Computed values

alpha-quartz GeO2(0001) surface in P3_221, slab thickness = 7.7 Å; GGA-PBEsol (remark: doubtful: it includes the strain energy of another functional's geometry); γ_surf 0.71 J/m2
Mg4O5Zn(100) surface in C2/m, slab thickness = 8.6 Å; DFT-LDA (remark: doubtful: it includes the strain energy of another functional's geometry); γ_surf 3.44 J/m2
Ga4Al3As7 in Cm, Si substituting for Al (site 2 of 3), 1 in 6; PET-MAD-S 1.6 (machine-learned potential); ΔE_sub 1.22 eV
TaC, (110) film, about 8 Å thick, with Ti for the outermost Ta; GGA-PBE; vacuum work function 3.76 eV
alpha-quartz O2Si(0001) surface in P3_221, slab thickness = 9.1 Å; HSE; conduction band minimum below the vacuum level 4.23 eV; vs measured: O2Si (phase not stated): electron affinity 0.9 eV
PbSnTe2(110) surface in P4/mmm, slab thickness = 12.7 Å; GGA-PBEsol; conduction band minimum below the vacuum level 3.69 eV
AgCu3Li4S4 in I-42m; GGA-PBEsol; V/N 14.7 A^3/atom
Ba3HfSn2O9 in P4/mmm; r²SCAN; a-axis lattice constant 4.151 Å; cell parameter along the c axis 12.40 Å
Au2AgSn in P-6m2; PBE+D3(BJ) (remark: doubtful: it includes the strain energy of another functional's geometry); enthalpy of formation 0.07 eV per atom
chalcopyrite CuInSe2 in I-42d, (110) surface, 4.1 Å film; HSE; conduction band minimum below the vacuum level 3.72 eV; vs measured: CuInSe2 (chalcopyrite, I-42d): electron affinity 4.58 eV (300 K)
MoPt in Pmma; GGA-PBE; electronic DOS in a window of about ±0.2 eV centered on the Fermi energy 0.743 states/eV per atom; average Fermi velocity 3.653 10⁵ m/s
MgO(110) surface in F-43m, slab thickness = 11.4 Å; r²SCAN; theoretical minimum direct energy gap 3.744 eV; vs measured: bulk MgO (rock-salt, Fm-3m): band gap 8.0 eV (approximate value)
PdSi2Ti in Pmn2_1; GGA-PBE; enthalpy of formation -0.52 eV per atom
CoNiSi4(11-20) surface in R-3m, slab thickness = 3.8 Å; GGA-PBEsol; nearest-neighbor distance averaged over all atoms 2.278 Å; film thickness t from the outermost nuclear positions 2.064 Å; shortest nearest-neighbor distance 2.263 Å
GeSi5W3 in Fmm2; MACE-MPA-0 (machine-learned potential); enthalpy of formation -0.28 eV per atom
AcN in P63mc; r²SCAN+D3(BJ); electronic DOS in a window of about ±0.4 eV centered on the Fermi energy 0.047 states/eV per atom